Simulation summary

Formula & Case & Method & Remark & Result \\
\hline
amorphous InGaZnO4 & In atom (bonded to 6 O; 2.28 Å from the defect) at an O vacancy (charge +2; the missing O was bonded to 1 In and 3 Zn; nearest metals Zn at 2.0 Å, Zn at 2.1 Å, In at 2.3 Å, Zn at 2.6 Å and In at 3.2 Å) & r2SCAN meta-GGA & not checked against measurements; a learned potential made the glass; without the cell's charged background, about 0.2 eV higher per unit of positive charge; with the core hole its sign may differ & In 1s binding energy shift without final-state effects, relative to the In average in the defect-free film 0.48 eV; initial-state In 1s core-level binding energy shift relative to the same atom in the defect-free structure 0.56 eV \\
N diffusion in bulk hcp Ru & - & DFT (PBEsol) & the same calculation in r2SCAN missed its lab check & Q = E_f + Em (E_f = 0 if no defect must form) 1.06 eV \\
SiOCH model surface of methylated a-SiO2 (2.8 Si-CH3/nm², 1.4 OH/nm²) & reaction [C4H10O3P]* + Ru(PhEt)(Et-chd) → [C4H10O3P]Ru(PhEt)* + Et-chd (Ru(PhEt)(Et-chd) = (1-ethyl-1,4-cyclohexadiene)(ethylbenzene)ruthenium) at a full inhibitor layer of butylphosphonic acid (bound by BuPO3H2 + OH* → PC4H10O3* + H2O; 0.7 per nm²), in-plane cell area 1.45 nm², pressure of the gas 10 Pa & transition-state theory on rev-vdW-DF2//r²SCAN+rVV10 & not checked against measurements; from a constrained structure, not a true saddle; one patch of a glass that a learned potential made; the constraint may raise the top; the products lie above the transition state; the slab may have a lower form; with estimated vibrations & log10 of the rate constant from the adsorbed state in s⁻¹ at 250 °C -15.3 \\
slab model of the antipolar orthorhombic Pbca HfO2 (210) surface (free-standing, 7 cation layers) & Miller indices referred to a 10.0 × 5.2 × 5.0 Å cell, clean surface & r²SCAN+rVV10 & not checked against measurements & mean nearest-neighbor cation–anion distance in cation layer 7 from the face with higher E_vac 2.061 Å \\
Ag_3 on H-terminated Si(100)-(2×1), one H per dimer atom & minimum-energy surface-parallel geometry & r²SCAN+rVV10 & the flat form isn't level & shortest Ag-Ag bond length in the cluster 2.59 Å; shortest distance to a surface H atom 2.13 Å; Bader net charge on the supported cluster (positive = electron-deficient) 0.10 e; ms of the cluster (Hirshfeld, net) 0.2 μB; adhesion energy of the cluster to the support, without cluster relaxation energy (positive = attractive) 2.10 eV \\